Computed values

Formula; Space group; Theory; Volume [Å³ per atom]
Ga9 Ir2 Sr1; P6/mmm; r2SCAN; 18.7